First-principles data

[PET-OMat-S (machine-learned potential)] GaBaP₂O₈ [No. 147], antimony incorporated on the phosphorus sublattice, substitution level 1/6: substitution energy = 5.05 eV
[HSE06] A15 Mo3Al [Pm-3n], Cr substituting for Mo, 1 in 24: density of states within about 0.4 eV of the Fermi level = 0.372 states/eV per atom
[PET-OMat-S+D3(BJ) (machine-learned potential)] tantalum phosphide [No. 109], zirconium incorporated on the tantalum sublattice, substitution level 1/18: substitution energy = -0.53 eV
[r2SCAN] MgYPt4Al2 [R-3m], (11-20) surface, 8.6 Å film: work function = 4.40 eV